First-principles data

| Formula | System | Theory | Remark | Result |
|---|---|---|---|---|
| amorphous In-Ga-Zn-O (In:Ga:Zn = 1:4:1) | O atom (bonded to 2 Ga and 2 Zn at 1.93 to 2.15 Å), pristine structure from quench run 5 | HSE06 on r2SCAN geometries | such values missed their lab check; a learned potential made the glass | C_Q (e²qQ/h) of ¹⁷O -2.03 MHz |
| amorphous In2O3 | O atom (bonded to 4 In; 2.92 Å from the defect) at an O vacancy (charge +2; the missing O was bonded to 4 In; nearest metals In at 2.5 Å, In at 2.5 Å, In at 2.5 Å, In at 2.7 Å and In at 3.5 Å) | LAK on r2SCAN geometries | such values missed their lab check; a learned potential made the glass | C_Q (e²qQ/h) of ¹⁷O 1.99 MHz |
| amorphous In-Zn-O with In:Zn = 1:3 | O atom (bonded to 2 In and 1 Zn; to 2 In and 2 Zn without the defect; 2.85 Å from the defect) at interstitial H (charge -1; as H on metal; nearest metals Zn at 1.6 Å, In at 1.9 Å, Zn at 2.4 Å, Zn at 3.1 Å and Zn at 3.4 Å) | HSE06 on r2SCAN geometries | such values missed their lab check; a learned potential made the glass; usually not the lowest form at this charge | C_Q (e²qQ/h) of ¹⁷O 3.27 MHz |
| amorphous In-Ga-O with In:Ga = 2:1 | O atom (bonded to 2 In and 1 Ga; 2.88 Å from the defect) at interstitial H (charge -1; as H on metal; nearest metals In at 1.9 Å, In at 2.0 Å, In at 2.3 Å, Ga at 3.2 Å and In at 3.3 Å) | LAK on r2SCAN geometries | such values missed their lab check; a learned potential made the glass; usually not the lowest form at this charge | C_Q (e²qQ/h) of ¹⁷O 5.89 MHz |
| amorphous Ga2O3 | O atom (bonded to 4 Ga at 1.86 to 2.25 Å), defect-free, quenched sample 7 | DFT (r2SCAN) | such values missed their lab check; a learned potential made the glass | C_Q (e²qQ/h) of ¹⁷O -4.18 MHz; η (EFG) 0.55 |
| amorphous In-Ga-Zn-O (In:Ga:Zn = 3:2:1) | O atom (bonded to 2 In and 2 Ga; 3.05 Å from the defect) at an O vacancy (charge 0; the missing O was bonded to 1 In, 2 Ga and 1 Zn; nearest metals In at 1.6 Å, Ga at 1.6 Å, Ga at 2.7 Å, Zn at 3.1 Å and Ga at 3.2 Å) | DFT (r2SCAN) | such values missed their lab check; a learned potential made the glass; the structure isn't a minimum in HSE06 | C_Q (e²qQ/h) of ¹⁷O 2.80 MHz; η (EFG) 0.61 |
| amorphous In-Zn-O with In:Zn = 1:1 | O atom (bonded to 2 In and 2 Zn; to 2 In and 3 Zn without the defect; 3.80 Å from the defect) at interstitial H (charge -1; as H on metal; nearest metals Zn at 1.7 Å, In at 1.9 Å, Zn at 2.9 Å, Zn at 3.3 Å and Zn at 3.4 Å) | DFT (r2SCAN) | such values missed their lab check; a learned potential made the glass; usually not the lowest form at this charge; includes a lasting rearrangement of the glass | C_Q (e²qQ/h) of ¹⁷O 1.91 MHz; η (EFG) 0.64 |
| amorphous In-Ga-O with In:Ga = 1:1 | O atom (bonded to 3 In and 1 Ga; to 3 In without the defect; 2.19 Å from the defect) at an O vacancy holding two H (charge 0; as two H on metals; the missing O was bonded to 2 In and 1 Ga; nearest metals Ga at 1.7 Å, In at 2.2 Å, In at 2.2 Å, In at 3.6 Å and Ga at 3.7 Å) | DFT (r2SCAN) | such values missed their lab check; a learned potential made the glass | C_Q (e²qQ/h) of ¹⁷O 1.84 MHz; η (EFG) 0.34 |
| InGaZnO4 in a low-density amorphous state at 5.53 g/cm³ | O atom (bonded to 1 In and 3 Zn; 3.91 Å from the defect) at an O vacancy holding one H (charge -1; as H on metal; the missing O was bonded to 1 Ga and 2 Zn; nearest metals Zn at 1.2 Å, Zn at 1.8 Å, Ga at 1.9 Å, Zn at 3.3 Å and Ga at 3.8 Å) | LAK on r2SCAN geometries | such values missed their lab check; a learned potential made the glass; it may ionize in a larger cell; metals trap two of the electrons, and in HSE06 such forms are almost never as stable as charge +1 | C_Q (e²qQ/h) of ¹⁷O 1.72 MHz |
| amorphous In-Ga-Zn-O (In:Ga:Zn = 1:1:4) | O atom (bonded to 1 In, 1 Ga and 1 Zn; 2.79 Å from the defect) at interstitial H (charge -1; as a hydroxyl; nearest metals Ga at 2.5 Å, Zn at 2.6 Å, Zn at 2.6 Å, Zn at 2.9 Å and Ga at 2.9 Å) | LAK on r2SCAN geometries | such values missed their lab check; a learned potential made the glass; it may ionize in a larger cell; metals trap two of the electrons, and in HSE06 such forms are almost never as stable as charge +1; the sign means little, as η is near 1 | C_Q (e²qQ/h) of ¹⁷O 3.20 MHz |
| amorphous In-Ga-Zn-O (In:Ga:Zn = 1:3:6) | O atom (bonded to 2 In and 1 Zn; to 2 In and 2 Zn without the defect; 3.93 Å from the defect) at an O vacancy holding one H (charge -1; as H on metal; the missing O was bonded to 1 In, 1 Ga and 2 Zn; nearest metals Zn at 1.6 Å, Zn at 1.8 Å, Ga at 2.2 Å, In at 2.3 Å and Zn at 2.6 Å) | HSE06 on r2SCAN geometries | such values missed their lab check; a learned potential made the glass; it may ionize in a larger cell; metals trap two of the electrons, and in HSE06 such forms are almost never as stable as charge +1 | C_Q (e²qQ/h) of ¹⁷O 4.71 MHz |
| amorphous In-Ga-O with In:Ga = 1:5 | O atom (bonded to 1 In and 2 Ga; 2.74 Å from the defect) at interstitial H (charge +1; as a hydroxyl; nearest metals Ga at 2.2 Å, Ga at 2.5 Å, In at 2.6 Å, Ga at 2.8 Å and Ga at 3.0 Å) | HSE06 on r2SCAN geometries | such values missed their lab check; a learned potential made the glass | C_Q (e²qQ/h) of ¹⁷O 5.56 MHz |
| amorphous In-Ga-Zn-O (In:Ga:Zn = 1:1:2) | O atom (bonded to 1 In, 1 Ga and 1 Zn; 3.74 Å from the defect) at an O vacancy (charge +2; the missing O was bonded to 2 Ga and 1 Zn; nearest metals Zn at 2.6 Å, Ga at 2.9 Å, Ga at 3.0 Å, Zn at 3.1 Å and Zn at 3.2 Å) | LAK on r2SCAN geometries | such values missed their lab check; a learned potential made the glass; includes a lasting rearrangement of the glass | C_Q (e²qQ/h) of ¹⁷O 3.86 MHz |
| amorphous Ga-Zn-O with Ga:Zn = 1:5 | O atom (bonded to 1 Ga and 3 Zn; 3.61 Å from the defect) at an O vacancy holding two H (charge +2; as one H on metal and a hydroxyl; the missing O was bonded to 1 Ga and 3 Zn; nearest metals Ga at 1.7 Å, Zn at 2.1 Å, Zn at 2.1 Å, Zn at 2.3 Å and Zn at 3.4 Å) | DFT (r2SCAN) | such values missed their lab check; a learned potential made the glass | C_Q (e²qQ/h) of ¹⁷O 1.65 MHz; η (EFG) 0.54 |
| amorphous Ga-Zn-O with Ga:Zn = 1:2 | O atom (bonded to 4 Zn; 2.92 Å from the defect) at an O vacancy holding one H (charge +1; as H on metal; the missing O was bonded to 1 Ga and 3 Zn; nearest metals Zn at 1.8 Å, Zn at 1.9 Å, Zn at 2.8 Å, Ga at 3.0 Å and Zn at 3.2 Å) | DFT (r2SCAN) | such values missed their lab check; a learned potential made the glass; includes a lasting rearrangement of the glass | C_Q (e²qQ/h) of ¹⁷O 1.81 MHz; η (EFG) 0.28 |
| amorphous In-Ga-Zn-O (In:Ga:Zn = 5:1:6) | O atom (bonded to 2 In and 2 Zn; 2.83 Å from the defect) at an O vacancy with one H 3.3 Å away (charge -1; as H on metal; the missing O was bonded to 2 In and 2 Zn; the metals nearest to the vacant site are In at 1.6 Å, Zn at 1.8 Å, Zn at 2.0 Å, Zn at 2.3 Å and Zn at 3.6 Å) | LAK on r2SCAN geometries | such values missed their lab check; a learned potential made the glass; it may ionize in a larger cell; metals trap two of the electrons, and in HSE06 such forms are almost never as stable as charge +1 | C_Q (e²qQ/h) of ¹⁷O -2.57 MHz |
| amorphous Ga-Zn-O with Ga:Zn = 2:1 | O atom (bonded to 2 Ga and 1 Zn; 3.01 Å from the defect) (the lower in coupling of 2 such) at an O vacancy holding one H (charge +1; as H on metal; the missing O was bonded to 2 Ga and 1 Zn; nearest metals Ga at 1.7 Å, Zn at 3.0 Å, Ga at 3.0 Å, Ga at 3.2 Å and Ga at 3.5 Å) | LAK on r2SCAN geometries | such values missed their lab check; a learned potential made the glass; includes a lasting rearrangement of the glass | C_Q (e²qQ/h) of ¹⁷O 4.81 MHz |
| amorphous In-Ga-Zn-O (In:Ga:Zn = 1:3:2) | O atom (bonded to 1 In and 2 Ga; 3.39 Å from the defect) at interstitial H (charge -1; as a hydroxyl; nearest metals Ga at 2.3 Å, Zn at 2.5 Å, Zn at 3.0 Å, In at 3.2 Å and Zn at 3.4 Å) | LAK on r2SCAN geometries | such values missed their lab check; a learned potential made the glass; metals trap two of the electrons, and in HSE06 such forms are almost never as stable as charge +1 | C_Q (e²qQ/h) of ¹⁷O -3.59 MHz |
| amorphous Ga-Zn-O with Ga:Zn = 5:1 | O atom (bonded to 3 Ga; 3.84 Å from the defect) at interstitial H (charge +1; as a hydroxyl; nearest metals Ga at 2.3 Å, Zn at 2.3 Å, Ga at 2.7 Å, Ga at 3.0 Å and Ga at 3.6 Å) | LAK on r2SCAN geometries | such values missed their lab check; a learned potential made the glass | C_Q (e²qQ/h) of ¹⁷O 4.19 MHz |
| amorphous In-Ga-Zn-O (In:Ga:Zn = 2:1:1) | O atom (bonded to 2 In, 1 Ga and 1 Zn at 1.97 to 2.23 Å), pristine structure from quench run 8 | HSE06 on r2SCAN geometries | such values missed their lab check; a learned potential made the glass | C_Q (e²qQ/h) of ¹⁷O 1.67 MHz |
| amorphous Ga-Zn-O with Ga:Zn = 1:1 | O atom (bonded to 2 Ga and 1 Zn; 2.73 Å from the defect) at an O vacancy holding one H (charge -1; as H on metal; the missing O was bonded to 2 Ga and 1 Zn; nearest metals Ga at 1.8 Å, Ga at 1.8 Å, Zn at 2.4 Å, Zn at 3.0 Å and Zn at 3.3 Å) | DFT (r2SCAN) | such values missed their lab check; a learned potential made the glass; metals trap two of the electrons | C_Q (e²qQ/h) of ¹⁷O 4.70 MHz; η (EFG) 0.59 |
| amorphous In-Ga-Zn-O (In:Ga:Zn = 5:1:3) | O atom (bonded to 4 In; 3.54 Å from the defect) at an O vacancy holding one H (charge -1; as H on metal; the missing O was bonded to 2 In and 2 Zn; nearest metals In at 1.6 Å, In at 2.0 Å, Zn at 2.1 Å, Zn at 3.2 Å and Zn at 3.5 Å) | LAK on r2SCAN geometries | such values missed their lab check; a learned potential made the glass; metals trap two of the electrons, and in HSE06 such forms are almost never as stable as charge +1; the sign means little, as η is near 1 | C_Q (e²qQ/h) of ¹⁷O -2.38 MHz |
| amorphous In-Ga-O with In:Ga = 1:2 | O atom (bonded to 3 Ga; 3.56 Å from the defect) at interstitial H (charge -1; as H on metal; nearest metals Ga at 1.5 Å, Ga at 2.8 Å, Ga at 3.0 Å, Ga at 3.3 Å and In at 3.4 Å) | LAK on r2SCAN geometries | such values missed their lab check; a learned potential made the glass; usually not the lowest form at this charge | C_Q (e²qQ/h) of ¹⁷O 5.62 MHz |
| amorphous In-Ga-Zn-O (In:Ga:Zn = 2:1:3) | O atom (bonded to 2 In and 2 Zn; 3.83 Å from the defect) at interstitial H (charge -1; as a hydroxyl; nearest metals Zn at 2.4 Å, Ga at 2.4 Å, Zn at 2.4 Å, Zn at 2.7 Å and Ga at 3.1 Å) | HSE06 on r2SCAN geometries | such values missed their lab check; a learned potential made the glass; it may ionize in a larger cell; metals trap two of the electrons, and in HSE06 such forms are almost never as stable as charge +1; the sign means little, as η is near 1 | C_Q (e²qQ/h) of ¹⁷O -2.72 MHz |